Computed values

Crystal	System	Theory	Remark	Result
monoclinic HfO₂	Hf-site Ti (Ti_Hf), total magnetic moment 0 μB for q = 0 and 1 μB for q = -1	DFT-r2SCAN	the host also self-traps holes; such energies were too low in their lab check	vertical transition energy for radiative hole capture, initial charge state -1 2.41 eV; vertical optical ionization energy, hole to the valence band, initial charge state 0 4.21 eV
an isolated pair of neutral Al and Zn atoms	lowest electronic state found, spin-unrestricted	scalar-relativistic r²SCAN	-	net number of unpaired electrons at 1.2 Å 3; net number of unpaired electrons at 1.3 Å 3; net number of unpaired electrons at 1.4 Å 3; net number of unpaired electrons at 1.5 Å 3; net number of unpaired electrons at 1.6 Å 1; net number of unpaired electrons at 1.8 Å 1
zinc-blende InAs	In-site Be (Be_In), q = -1, n_def = 1 × 10²⁰ cm⁻³, no scattering by free carriers	PBEsol (partly with r²SCAN force constants) + T-matrix and Boltzmann transport	the same calculation in r2SCAN missed its lab check on dopants that give free carriers; the host's gap nearly or wholly closes in this functional	average phonon-defect relaxation rate 1/τ at 0.5 THz, mass mismatch only 0.060 ns⁻¹; average phonon-defect relaxation rate 1/τ at 1 THz, mass mismatch only 1.3 ns⁻¹; average phonon-defect relaxation rate 1/τ at 1.5 THz, mass mismatch only 15 ns⁻¹; average phonon-defect relaxation rate 1/τ at 2 THz, mass mismatch only 40 ns⁻¹
F/a-Al₂O₃ at 7.2 F atoms nm⁻²	F atom (bonded to W; one of 3 alike) of intact adsorbed WF6, adsorption density 0.90 nm⁻²	r²SCAN ΔSCF on r²SCAN+rVV10 geometries	its lab check passed, but had no case like this; one small patch, and a learned potential made the glass; the surface is metastable, as it has a lower form; a bond of the surface opens; less sure, as electrons probably drifted into a level that the hole pulls down	F 1s BE (vs. E_vac of the adsorbate-free surface, one-point calibration to experiment) 692.41 eV